DFT results

When a free-standing (001) film of 6 cation layers cut from brookite (Pbca) TiO2 (indexed on a 9.2 × 5.4 × 5.1 Å cell, with 2 × (O added as a peroxide) on each face per 50 Å² cell) is calculated with r2SCAN+rVV10 (remark: the same calculation in HSE06 missed its lab check; the k-mesh can miss a band edge), the IE from the bulk valence band edge (higher-E_vac face) is 7.74 eV and the IE from the bulk valence band edge (lower-E_vac face) is 7.66 eV.
We ran harmonic transition-state theory on r2SCAN+rVV10//rev-vdW-DF2 on the reaction CHCHCCH* → CHCCHC* + H* on Ru(10-15) (remark: the same calculation in rev-vdW-DF2 missed its lab check on barriers) and found that its log10 of the forward rate constant in s⁻¹ at 200 °C is 10.4, its log10 of the forward rate constant in s⁻¹ at 300 °C is 10.9, its log10 of the forward rate constant in s⁻¹ at 400 °C is 11.3 and its common logarithm of the rate constant of the back reaction in s⁻¹ per site, at 300 °C and unit coverages is 7.9.
When one impact of a neutral 5 eV Ar atom on (0001) plane of graphite (incident at 60° from the normal, on a line that passes 1.79 Å from C at the top and 1.37 Å from C at the top, slab at 0 K) is calculated with PBEsol molecular dynamics (remark: not checked against measurements; one trajectory, not a mean), the no. of slab bonds still broken at the end is 0.00.
We ran LAK on r2SCAN geometries on a Zn atom (bonded to 4 O; 2.98 Å from the defect) at interstitial H (charge +1; as a hydroxyl; nearest metals Ga at 2.4 Å, Zn at 2.5 Å, Zn at 2.7 Å, Zn at 2.8 Å and Ga at 3.0 Å) in InGaZnO₄ in the amorphous phase (remark: such values missed their lab check; a learned potential made the glass) and found that its zinc-67 quadrupolar coupling C_Q is -14.6 MHz.